First-principles data

F_i in a-In-Ga-Zn-O (In:Ga:Zn = 1:4:1), fluoride site in the -1 state, F–cation distances 2.07 Å (Ga), 2.24 Å (Ga), 2.35 Å (In), EF at the CB edge, w.r.t. ½F₂ by r²SCAN (remark: a learned potential made the glass; not checked against measurements; one site in one model) -> formation energy (charge -1) -3.18 eV
Nb2N (P-31m), Ni migration by the vacancy mechanism, on Nb's site, paired with a vacancy of Nb, rich limits set by the pure elements or spontaneous vacancies, ignoring other compounds by r²SCAN (remark: this method missed its lab check; diffusion in real samples may be far faster) -> activation energy of diffusion with equilibrium vacancies (Nb-rich) 5.48 eV, activation energy of diffusion with equilibrium vacancies (N-rich) 3.90 eV